Computed values

Formula, Space group, System, Functional, Remark, IP [eV]
orthorhombic BaSrSi, Pnma, "(100) slab, top layer Ba, then Sr, from the bulk band edges", r²SCAN, "The ionisation energy lies outside the usual range, so it may be wrong", 1.76
SrMgSi2P4, I-4, "(100) surface, ending in P over P and SrMgSi2, from the bulk band edges", HSE, -, 5.84
KPO3NH3, P21/c, "(001) surface, ending in K over O, from the bulk band edges", HSE, -, 6.39
rocksalt NaH, -, "(210) slab, top layer NaH, then NaH, from the bulk band edges", HSE, -, 5.03
KHoW2O8, C2/c, "(001) surface, ending in O over O and O, from the bulk band edges", HSE, 4f levels left out, 8.60
tetragonal La3Si6N11, P4bm, "(100) slab, top layer N, then Si, from the bulk band edges", r²SCAN, -, 4.83
orthorhombic BaDyCuTe3, Cmcm, "(001) slab, top layer half a layer of BaCuTe, then Te, from the bulk band edges", r2SCAN+rVV10, 4f levels left out, 4.37
beta-PtI2, P21/c, "(100) surface, ending in I over Pt, I and I, from the bulk band edges", r2SCAN+rVV10, -, 5.68
monoclinic ZnSiAsP, Cc, "(20-1) slab, top layer ZnP, then SiAs, from the bulk band edges", r²SCAN, -, 5.32
monoclinic CaO2, C2/c, "(10-1) slab, top layer O, then Ca, from the bulk band edges", HSE, -, 6.16
K2IrF6, P-3m1, "(10-10) surface, ending in KF over 2 F, from the bulk band edges", HSE, -, 6.26
tetragonal Ti2Ni2GaSb, I-42d, "(101) slab, top layer half a layer of Ni, then TiSb, Ni and TiGa, from the bulk band edges", HSE, -, 4.56